Computed values

Au4Fe3Ni (space group P2/m, no. 10) / PET-OMat-S (machine-learned potential) (remark: doubtful: the cell and its end members may not have kept one structure) / mixing energy relative to Fe3Ni5 and Fe3Au5 in the P2/m structure: 6.791 meV atom⁻¹